Simulation summary

Within r2SCAN, intermetallic SrPdCuGa<sub>2</sub> [I-4m2] is found to have a V<sub>zz</sub> at the Sr nucleus of -2.58 ×10²¹ V/m², an EFG asymmetry (Sr) of 0.00, a Sr NQCC (absolute value) of 19.0 MHz, a maximum strontium nuclear quadrupole resonance (NQR) frequency of 3.17 MHz, a V<sub>zz</sub> at the Pd nucleus of 7.19 ×10²¹ V/m² and an EFG asymmetry (Pd) of 0.00.
Within r2SCAN+rVV10, the strontium cadmium arsenide SrCd<sub>2</sub>As<sub>2</sub> [P-3m1] is found to have a V<sub>zz</sub> at the Sr nucleus of 0.33 ×10²¹ V/m², an EFG asymmetry (Sr) of 0.00, a Sr NQCC (absolute value) of 2.46 MHz, a maximum strontium nuclear quadrupole resonance (NQR) frequency of 0.410 MHz, a V<sub>zz</sub> at the Cd nucleus of 1.94 ×10²¹ V/m² and an EFG asymmetry (Cd) of 0.00.
Within r2SCAN+U+rVV10, MnInIBr2 [P21/m] is found to have a V<sub>zz</sub> at the Mn nucleus of -0.41 ×10²¹ V/m², an EFG asymmetry (Mn) of 0.97, a Mn NQCC (absolute value) of 3.29 MHz, a maximum manganese nuclear quadrupole resonance (NQR) frequency of 0.875 MHz, a V<sub>zz</sub> at the In nucleus of 2.78 ×10²¹ V/m² and an EFG asymmetry (In) of 0.76.
intermetallic YSc<sub>2</sub>Ru [P4/mmm] was studied in r2SCAN, where its V<sub>zz</sub> at the Y nucleus equals -7.17 ×10²¹ V/m², its EFG asymmetry (Y) equals 0.00, its V<sub>zz</sub> at the Sc nucleus equals -0.43 ×10²¹ V/m², its EFG asymmetry (Sc) equals 0.00, its Sc NQCC (absolute value) equals 2.31 MHz and its maximum scandium nuclear quadrupole resonance (NQR) frequency equals 0.496 MHz.
intermetallic VFe<sub>4</sub>Co [P4/mmm] was studied in r2SCAN, where its V<sub>zz</sub> at the V nucleus equals 0.94 ×10²¹ V/m², its EFG asymmetry (V) equals 0.00, its V NQCC (absolute value) equals 1.19 MHz, its maximum vanadium nuclear quadrupole resonance (NQR) frequency equals 0.255 MHz, its V<sub>zz</sub> at the Co nucleus equals -0.86 ×10²¹ V/m² and its EFG asymmetry (Co) equals 0.00.
TlIn5Br6 [C2/m] was studied in r2SCAN+rVV10, where its V<sub>zz</sub> at the Tl nucleus equals -0.39 ×10²¹ V/m² and its EFG asymmetry (Tl) equals 0.30.
Within r2SCAN, the hafnium nickel ruthenium boride HfNiRu<sub>2</sub>B [P4/mmm] is found to have a V<sub>zz</sub> at the B nucleus of 0.17 ×10²¹ V/m², an EFG asymmetry (B) of 0.00, a B NQCC (absolute value) of 0.167 MHz and a maximum boron nuclear quadrupole resonance (NQR) frequency of 0.083 MHz.
Within r2SCAN, ScCuBi2 [P4/nmm] is found to have a V<sub>zz</sub> at the Sc nucleus of -0.94 ×10²¹ V/m², an EFG asymmetry (Sc) of 0.00, a Sc NQCC (absolute value) of 5.00 MHz and a maximum scandium nuclear quadrupole resonance (NQR) frequency of 1.07 MHz.
Within r2SCAN, intermetallic NiCu [Pnma] is found to have a V<sub>zz</sub> at the Ni nucleus of -1.41 ×10²¹ V/m², an EFG asymmetry (Ni) of 0.58, a Ni NQCC (absolute value) of 5.51 MHz, a maximum nickel nuclear quadrupole resonance (NQR) frequency of 2.91 MHz, a V<sub>zz</sub> at the Cu nucleus of 0.58 ×10²¹ V/m² and an EFG asymmetry (Cu) of 0.61.
intermetallic Ba<sub>8</sub>Rh<sub>3</sub>Ag<sub>2</sub> [C2/m] was studied in r2SCAN, where its V<sub>zz</sub> at the Ag nucleus equals 2.05 ×10²¹ V/m² and its EFG asymmetry (Ag) equals 0.79.
Within r2SCAN+rVV10, Li4RaBi2 [R-3m] is found to have a V<sub>zz</sub> at the Ra nucleus of -10.2 ×10²¹ V/m², an EFG asymmetry (Ra) of 0.00, a V<sub>zz</sub> at the Bi nucleus of 6.66 ×10²¹ V/m², an EFG asymmetry (Bi) of 0.00, a Bi NQCC (absolute value) of 67.9 MHz and a maximum bismuth nuclear quadrupole resonance (NQR) frequency of 11.3 MHz.
CuSb2Xe2F16 [P21/c] was studied in r2SCAN+U+rVV10, where its V<sub>zz</sub> at the Cu nucleus equals 27.3 ×10²¹ V/m², its EFG asymmetry (Cu) equals 0.49, its Cu NQCC (absolute value) equals 145 MHz, its maximum copper nuclear quadrupole resonance (NQR) frequency equals 75.3 MHz, its V<sub>zz</sub> at the Sb nucleus equals -5.54 ×10²¹ V/m² and its EFG asymmetry (Sb) equals 0.66.
Within r2SCAN+rVV10, the sodium lanthanum actinium sulfide Na<sub>3</sub>LaAc<sub>2</sub>S<sub>6</sub> [C2/m] is found to have a V<sub>zz</sub> at the La nucleus of 4.83 ×10²¹ V/m², an EFG asymmetry (La) of 0.21, a La NQCC (absolute value) of 24.1 MHz, a maximum lanthanum nuclear quadrupole resonance (NQR) frequency of 5.13 MHz, a V<sub>zz</sub> at the Ac nucleus of 11.4 ×10²¹ V/m² and an EFG asymmetry (Ac) of 0.21.
Within r2SCAN, CaCu2In [Pmma] is found to have a V<sub>zz</sub> at the Ca nucleus of 1.61 ×10²¹ V/m², an EFG asymmetry (Ca) of 0.14, a Ca NQCC (absolute value) of 1.59 MHz, a maximum calcium nuclear quadrupole resonance (NQR) frequency of 0.339 MHz, a V<sub>zz</sub> at the In nucleus of 3.78 ×10²¹ V/m² and an EFG asymmetry (In) of 0.34.
Within r2SCAN, intermetallic ZrNbPd [P4/nmm] is found to have a V<sub>zz</sub> at the Zr nucleus of -2.21 ×10²¹ V/m², an EFG asymmetry (Zr) of 0.00, a Zr NQCC (absolute value) of 9.42 MHz, a maximum zirconium nuclear quadrupole resonance (NQR) frequency of 2.83 MHz, a V<sub>zz</sub> at the Nb nucleus of 6.78 ×10²¹ V/m² and an EFG asymmetry (Nb) of 0.00.
BiC<sub>2</sub>SnZr<sub>4</sub> [P-6m2] was studied in r2SCAN, where its V<sub>zz</sub> at the Sn nucleus equals -34.2 ×10²¹ V/m², its EFG asymmetry (Sn) equals 0.00, its V<sub>zz</sub> at the C nucleus equals 0.15 ×10²¹ V/m², its EFG asymmetry (C) equals 0.00, its V<sub>zz</sub> at the Bi nucleus equals -53.7 ×10²¹ V/m² and its EFG asymmetry (Bi) equals 0.00.